Calculated properties

beta-Si3N4, [0001] axis strained by +2%, remaining dimensions unchanged
functional: GFN1-xTB (tight binding)
energy relative to the unstrained cell: 5.166 meV/atom
uniaxial stress, positive in tension: 7.178 GPa